Computed values

orthorhombic intermetallic TmNi₂OsBe₂ (#65), species: Mg, start: crystal
functional: DFT-LDA
weight gain in the first step of magnesium uptake: 4.4 %

orthorhombic yttrium nickel silicide (YNi₂Si₂) (#57)
functional: r2SCAN meta-GGA
weight gain in the first step of magnesium uptake: 32.4 %

cubic zirconium indium nitride (Zr₆In₂N) (#225)
functional: r2SCAN meta-GGA
weight gain in the first step of magnesium uptake: 12.3 %

tetragonal yttrium hafnium copper oxide (Y₂Hf₂Cu₂O) (#139)
functional: r2SCAN meta-GGA
weight gain in the first step of magnesium uptake: 1.3 %

tetragonal gadolinium copper oxide (Gd₄Cu₂O) (#139)
functional: r2SCAN meta-GGA
weight gain in the first step of magnesium uptake: 7.3 %

Y5C2Te3 (P-6m2)
functional: r²SCAN+rVV10
weight gain in the first step of magnesium uptake: 5.7 %

Mg2Ru2Si (C2/c)
functional: r2SCAN meta-GGA
weight gain in the first step of magnesium uptake: 4.4 %

ScB3 (Pmma)
functional: r2SCAN meta-GGA
weight gain in the first step of magnesium uptake: 6.3 %

cubic gadolinium zirconium oxide (Gd₃ZrO) (#221)
functional: r2SCAN meta-GGA
weight gain in the first step of magnesium uptake: 9.8 %

hexagonal intermetallic Y₃Ni₂IrAl₃ (#189)
functional: r2SCAN meta-GGA
weight gain in the first step of magnesium uptake: 1.7 %